An O atom (bonded to 1 In, 1 Ga and 1 Zn; to 2 In, 1 Ga and 1 Zn without the defect; 2.86 Å from the defect) at interstitial H (charge -1; as H on metal; nearest metals In at 1.9 Å, In at 2.0 Å, Zn at 3.3 Å, Zn at 3.3 Å and Ga at 3.3 Å) in a-InGaZnO4 was studied in HSE06 on r²SCAN geometries (remark: such values missed their lab check; a learned potential made the glass; usually not the lowest form at this charge), where its C_Q(¹⁷O) equals 5.09 MHz.

Within transition-state theory on rev-vdW-DF2//r²SCAN+rVV10 (no better than guessing on published processes), the initial uptake of MoO2Cl2 after the inhibitor acetylacetone (enol) (100 Pa; a full layer wherever it stays) on TiN(111), with a full layer of O in the places of the next N, and H on one O in three versus amorphous HfO2 with 6.7 OH per nm² (precursor at 10 Pa) (remark: this method missed its lab check on sticking probabilities; first steps on ideal surfaces, not a film's selectivity; one patch of a glass that a learned potential made; the limits are for a further step that takes 1 s or no time; this approach missed its lab check on selectivity; uptake on HfO2 is rough; uptake on oxidised TiN is rough) is found to have a lower-bound estimate of the decadic logarithm of the uptake-rate ratio of oxidised TiN to HfO2 at 250 °C of 6.9 and a log10(r_ox-TiN/r_HfO2) upper bound (250 °C) of 9.7.

dissociative electron ionisation of an isolated LaI2(OH) molecule into LaI(OH)⁺, atomic iodine and 2 outgoing electrons was studied in ωB97M-V//ωB97X-D3(BJ) (remark: not checked against measurements), where its thermochemical onset at 0 K equals 9.35 eV.

Within HSE06 on r²SCAN geometries, an O atom (bonded to 1 In, 1 Ga and 1 Zn; 3.31 Å from the defect) at interstitial H (charge -1; as H on metal; nearest metals Zn at 1.7 Å, In at 1.9 Å, Zn at 3.2 Å, Ga at 3.3 Å and Ga at 3.3 Å) in amorphous InGaZnO_x (In/Ga/Zn molar ratio 1/1/2) (remark: such values missed their lab check; a learned potential made the glass; usually not the lowest form at this charge; the sign means little, as η is near 1) is found to have a C_Q(¹⁷O) of 4.54 MHz.

gaseous MnCl(CO)3⁻ (doublet, anion of: tricarbonylchloromanganese) was studied in ωB97M-V//ωB97X-D3(BJ), where its electronic spin-state splitting E_quartet − E_doublet equals 0.28 eV.

gaseous OsCl4⁺ (doublet, cation of: osmium tetrachloride) was studied in ωB97M-V//ωB97X-D3(BJ), where its electronic spin-state splitting E_quartet − E_doublet equals 0.23 eV.

Within r²SCAN+rVV10//rev-vdW-DF2, the reaction Al(CH3)* + H* → Al* + CH4* on Al-terminated θ-CuAl2(001) (remark: the same calculation in rev-vdW-DF2 missed its lab check; a lower minimum lies just before the saddle) is found to have an activation energy relative to the separately adsorbed reactants of 1.56 eV.

C2/m β-Ga2O3 as a free-standing (100) film of 6 cation layers (indices referred to a 12.2 × 3.0 × 5.8 Å cell, in-plane lattice parameters optimized, as-cut areas used, clean surfaces) was studied in r²SCAN+rVV10 (remark: not checked against measurements), where its mean bond distance from surface O to its 3 nearest-neighbor cations equals 1.94 Å and its mean Bader charge q_B of μ_3-O at the surface equals -1.28 e.

SiO2/Si(111) interface with a nearby oxygen vacancy (2-coordinated site (all Si) in amorphous SiO2, 2.5 Å away from interface 2) was studied in HISS (remark: one site in one model; one charge is only metastable; a lower state of another sort isn't counted; the same calculation in HSE06 missed its lab check), where its ε(+1/0) − E_VBM, Si equals -2.48 eV.

Within harmonic transition-state theory on optB88-vdW//rev-vdW-DF2, CHCCHCC* dissociation into CHCC* and CHC* on the Al/Co-terminated CoAl(110) surface (remark: the same calculation in rev-vdW-DF2 missed its lab check on barriers) is found to have a log10 k_fwd (s⁻¹) at 200 °C of -3.7, a log10 k_fwd (s⁻¹) at 300 °C of -0.7, a log10 k_fwd (s⁻¹) at 400 °C of 1.4 and a base-10 logarithm of the per-site reverse rate constant in s⁻¹ at 300 °C and unit coverages of 5.4.

A Zn atom (neighbours O at 1.93, 2.00 and 2.01 Å; H at 1.65 Å; nearest metal Zn at 2.66 Å; 1.65 Å from the defect) at an O vacancy holding one H (charge -1; as H on metal; the missing O was bonded to 2 Ga and 1 Zn; nearest metals Ga at 1.6 Å, Ga at 1.7 Å, Zn at 2.1 Å, Zn at 2.6 Å and Zn at 3.5 Å) in amorphous ternary oxide containing gallium and zinc in a mole ratio of 1 to 2 was studied in r²SCAN ΔSCF (remark: not checked against measurements; a learned potential made the glass; metals trap two of the electrons, and in HSE06 such forms are almost never as stable as charge +1; without the cell's charged background, about 0.2 eV higher per unit of positive charge), where its ΔE_B(Zn 2p) with respect to the pristine-film Zn average equals -0.26 eV.

cyclic CH2CH2CH2CH2CH2CH2CH2CH2 adsorbed on the Rh(211) surface was studied in rev-vdW-DF2, where its ΔZPVE on adsorption equals -0.09 eV, its Bader charge on the adsorbate (net) equals 0.03 e, its adsorbate-induced work function change, one adsorbate per 1.07 nm² equals -0.78 eV and its maximum harmonic vibrational wavenumber of the adsorbate equals 2972 cm^-1.

gaseous SnMe3(NEt2) (name: (diethylamido)trimethyltin) was studied in B2GP-PLYP-D3(BJ)//ωB97X-D3(BJ) (remark: not checked against measurements; the ion is at best metastable), where its adiabatic EA equals -0.51 eV and its vertical detachment energy (VDE) of the anion equals 0.91 eV.

The reaction CH3* + H* → CH2* + H2(g) (elimination from an adsorbed fragment; the group's H leaves with the other site's H, and its C atom bonds to that site) at two neighbouring top atoms (Si-CH3 and Si-H) on 4H-SiC(0001) passivated with hydrogen except at the sites involved (simulation cell of area 0.98 nm²) was studied in r²SCAN+rVV10 (remark: charges from the smooth valence density), where its Bader atomic charge on the reacting Si centre at the saddle point equals 2.67 e and its Bader atomic charge on the reacting C centre at the saddle point equals -1.04 e.

An O atom (bonded to 3 Ga; 2.65 Å from the defect) at an O vacancy (charge 0; the missing O was bonded to 3 Ga; nearest metals Ga at 1.5 Å, Ga at 1.8 Å, Ga at 2.1 Å, Ga at 3.2 Å and Ga at 3.5 Å) in amorphous ternary oxide containing indium and gallium in a mole ratio of 1 to 5 was studied in r2SCAN (remark: not checked against measurements; a learned potential made the glass; with the core hole its sign may differ), where its initial-state O 1s core-level shift (CLS) from the mean O binding energy in the defect-free film equals 0.04 eV and its O 1s binding energy shift without final-state effects, relative to the same atom in the absence of the defect equals -0.54 eV.

the aqueous reaction H13FSi9 (SMILES F[Si]12[SiH2][SiH]3[SiH2][SiH]([SiH2][SiH]1[SiH2]3)[SiH2]2) + H2O → H15FOSi9 (SMILES O[Si]1(F)[SiH2][SiH]2[SiH2][SiH]([SiH3])[SiH2][SiH]1[SiH2]2) (undissociated solutes at 1 mol L⁻¹ in pure water, no explicit solvent molecules) was studied in ωB97M-V/C-PCM//B3LYP-D4 (remark: checked against only a few measurements), where its Gibbs free energy of reaction at 25 °C equals -77.4 kJ/mol.

3-hexyne adsorbed on α-cristobalite SiO2(101) with 4.9 single silanols per nm² (undissociated, 0.61 molecules/nm²) was studied in r²SCAN+rVV10, where its energy cost of deforming the surface to its adsorbed geometry equals 0.10 eV, its adsorbate distortion energy equals 0.01 eV, its interaction energy of the deformed adsorbate and surface equals -0.83 eV and its E_c^nl contribution to E_ads equals -0.32 eV.

wurtzite AlN with Ca on 8.33% of the cation sites and Zr on 8.33% of the cation sites ((0001) film at +1% biaxial strain, one quasi-random Al40Ca4Zr4N48 cell) was studied in PBEsol (remark: the same calculation in r2SCAN+rVV10 missed its lab check), where its k_t² equals 14.3 %.

Si-O scission by H2PO4⁻(aq) in Si(CH3)3-OSi(OH)3 (silylated oxide/low-k cluster model) (3 additional explicit water molecules, 1 M etchant, direct pathway without adduct formation) was studied in ωB97M-V/C-PCM//B3LYP-D4 (remark: this method missed its lab check; the change with temperature is unreliable), where its log10 of the reaction rate per bond in 1/s from the Eyring equation at 80 °C with 1 M etchant equals -6.2 and its log10 of the reaction rate per bond in 1/s from the Eyring equation at 160 °C with 1 M etchant equals -4.5.

NiCl2* + SiCl3* → NiCl* + SiCl4* on NiSi2(111) (Si termination) was studied in harmonic transition-state theory on r²SCAN+rVV10//rev-vdW-DF2 (remark: the same calculation in rev-vdW-DF2 missed its lab check on barriers; a lower minimum lies just before the saddle; only an estimate, as no saddle converged; further bonds break past the saddle), where its log₁₀(k_1/s⁻¹), forward step, per site with θ = 1 for each adsorbed reactant, T = 200 °C equals 5.0, its log₁₀(k_1/s⁻¹), forward step, per site with θ = 1 for each adsorbed reactant, T = 300 °C equals 6.1 and its log₁₀(k_1/s⁻¹), forward step, per site with θ = 1 for each adsorbed reactant, T = 400 °C equals 6.9.

Within B3LYP-D4/C-PCM, the second transition state in the aqueous cleavage of the Si-O bond of Si(OSiH3)(OH)2-OSiH3 (a cluster model of SiO2) by H2F3⁻ (3 further explicit waters, etchant at 1 mol/L, associative path; at this point: Si-O breaks and 2 H transfers) is found to have a Si–O distance to the leaving group of 1.909 Å and an absolute value of the imaginary frequency of 69 cm^-1.

Within HSE06, Li2Pd (No. 191) (remark: not checked against measurements; the lattice has imaginary phonons at 295 K in one or more functionals) is found to have a resistivity–mean free path product for transport along a, constant-λ approximation of 19.4 ×10⁻¹⁶ Ω m², a c-axis ρ₀λ figure of merit in the constant-mean-free-path approximation of 7.44 ×10⁻¹⁶ Ω m² and a direction-averaged ρ₀λ product (constant mean free path approximation) of 12.6 ×10⁻¹⁶ Ω m².

Within transition-state theory on r²SCAN+rVV10, the reaction MoO2Cl2 → MoO2Cl* + Cl* at a full inhibitor layer of pyridine (bound by pyridine → C5H4N* + ½ H2; 4.5 per nm²) on bare TiN(100) (1.78 nm² cell, gas at 10 Pa) (remark: not checked against measurements; from a constrained structure, not a true saddle; the adsorbed precursor is ionized, so this holds only at about one per cell; the top may be a constrained point on the way into the layer; with estimated vibrations) is found to have an Arrhenius E_a of the reaction from the adsorbed state at 400 °C of 0.57 eV, a log10 of the frequency factor for reaction of the adsorbed molecule in s⁻¹ at 400 °C of 12.0, a log10 of the rate constant from the adsorbed state in s⁻¹ at 400 °C of 7.7 and a base-10 logarithm of the per-site forward rate in s⁻¹ at 400 °C, assuming no reverse reaction of 3.4.

Within HISS, a substitutional Ni impurity (NiSi) in c-Si (M_tot = 1 μ_B at q = +1, M_tot = 0 μ_B at q = 0) (remark: the spin is unsure; this method missed its lab check) is found to have a transition level ε(+1/0) measured from the VBM of 0.22 eV and a transition level ε(+1/0) measured down from the CBM of 1.21 eV. In the lab, Si (Fd-3m) shows a defect level above the valence band of 0.17 eV (single crystal, for Ni, donor, substitutional, DLTS) and a defect level above the valence band of 0.16 eV (for Ni, substitutional, donor (+/0), activation enthalpy, DLTS).